{"formula": "Mg3Zn2S5 (magnesium zinc sulfide)", "sg": "#139", "case": "at 20 gigapascals", "xc": "r2SCAN+rVV10", "calculated electronic band gap [eV]": 1.4}
{"formula": "Co3SSe2", "sg": "P4/nmm", "case": "on the lattice of Fe3SSe2", "xc": "DFT (LDA)", "calculated electronic band gap [eV]": 0.0}
{"formula": "3C-aluminium nitride", "expt.": "band gap 5.4 eV (zincblende, indirect)", "xc": "BLYP", "calculated electronic band gap [eV]": 3.6}
{"formula": "lithium niobite (LiNbO2)", "case": "+3% (0001) biaxial strain, out-of-plane dimension fixed", "xc": "DFT-PBEsol", "calculated electronic band gap [eV]": 1.5}
{"formula": "cubic PbTiO3", "sg": "Pm-3m", "xc": "revTPSS", "calculated electronic band gap [eV]": 1.6}
{"formula": "B1 zinc monoxide", "expt.": "ZnO (hexagonal): band gap 3.2 eV (300 K, direct)", "xc": "DFT-PBE", "calculated electronic band gap [eV]": 0.9}
{"formula": "TaVC (tantalum vanadium carbide)", "sg": "#164", "xc": "DFT-r2SCAN", "calculated electronic band gap [eV]": 0.0}
{"formula": "Sn4Ge4Te9S3", "sg": "#1", "case": "-4.5% [100] uniaxial strain, lateral dimensions fixed", "xc": "DFT (LDA)", "remark": "doubtful: the k-points may have missed a band edge, or a crossing of bands", "calculated electronic band gap [eV]": 0.2}